First-principles data

formula; system; functional; remark; core-level C 1s binding-energy shift (relative to C bonded to 2 H and 2 C in gaseous hexyne) [eV]
dried amorphous SiO2, with strained, exposed Si and 1.4 free OH per nm²; "C atom (in C6H10; bonded to 2 H and 2 C; one of 2 alike) of reacted 3-hexyne (inserted into a surface Si-O bond), coverage 0.69 per nm²"; PBEsol ΔSCF on r2SCAN+rVV10 geometries; "not checked against measurements; one small patch, and a learned potential made the glass; the surface is metastable, as it has a lower form; other products may be lower"; -0.68